At the vdW-DF2 level, 1,2,4-triazole adsorbed on bare Ru(0001) (coverage 0.99 per nm², intact) shows a shortest bond from adsorbate N to surface Ru of 2.23 Å.